Fe1 Ni1 Pt8 [P2/m, #10] was studied in DFT-HSE06 (remark: doubtful), where its excess enthalpy over a mechanical mixture of R-3m FePt₄ and R-3m NiPt₄ equals -17.07 meV/atom.